Calculated properties

Crystal  Space group  Functional  Remark  Magnetic moment [Bohr magnetons per atom]
Mo$_2$Co$_3$Cu  R$\bar{3}$m, No. 166  HSEsol  -  1.17
Ti$_3$Ag$_4$  I4/mmm, No. 139  hybrid DFT (HSE06)  -  0.11
DyPtBi  F$\bar{4}$3m, No. 216  optB86b-vdW+U  -  1.64
MoF$_3$  R$\bar{3}$c, No. 167  DFT-LDA  not the ground state; doubtful: it relaxed to a cell whose proportions differ from the given one's by over 8%  0.75